amorphous ternary oxide containing indium and zinc in a mole ratio of 1 to 3, O atom (bonded to 3 In and 1 Zn; 3.58 Å from the defect) at an O vacancy holding two H (charge 0; as two H on metals; the missing O was bonded to 1 In and 3 Zn; nearest metals Zn at 2.1 Å, Zn at 2.1 Å, Zn at 2.3 Å, In at 2.3 Å and Zn at 3.2 Å); DFT (r2SCAN) (remark: not checked against measurements; a learned potential made the glass; with the core hole its sign may differ); initial-state O 1s binding energy relative to the average for oxygen in the defect-free film 0.23 eV; initial-state contribution to the O 1s binding energy shift, referenced to the same atom with no defect present -0.07 eV
amorphous SiO2 surface with an OH density of 4.1 nm⁻², reaction O-H* + PH2(tBu) → O-PH2* + isobutane (PH2(tBu) = (tert-butyl)phosphine), 1.45 nm² periodic slab model; rev-vdW-DF2//r2SCAN+rVV10 (remark: not checked against measurements; one patch of a glass that a learned potential made; the slab has a lower form); energy of the separated products relative to the separated reactants -0.38 eV
the aqueous equilibrium [Co(H2O2)(O2)(H2O)4]⁺ ⇌ [Co(HO2)(O2)(H2O)4] + H⁺, ligand, in any protonation state: peroxide; ωB97M-V/SMD//B3LYP-D4 with 12 explicit outer waters (remark: this method missed its lab check; the method's mean absolute error on like measurements is 1.6 log units; a ligand is largely a radical, so the oxidation state is only formal); −log₁₀ Ka (T = 25 °C) 6.8; standard Gibbs free energy of reaction at 25 °C 39.0 kJ mol⁻¹
the reaction cyclo[CCH(O)CH2CHCHCH]* + O* → cyclo[CCH(O)CHCHCHCH]* + OH* on Ru(10-11); harmonic transition-state theory on RPBE//rev-vdW-DF2 (remark: a much lower path may exist); common logarithm of the rate constant of the forward reaction in s⁻¹ per site, at 200 °C and unit coverages -3.1; common logarithm of the rate constant of the forward reaction in s⁻¹ per site, at 300 °C and unit coverages -0.2; common logarithm of the rate constant of the forward reaction in s⁻¹ per site, at 400 °C and unit coverages 1.8; log10 kb (s⁻¹ per site, unit coverages) at 300 °C 1.4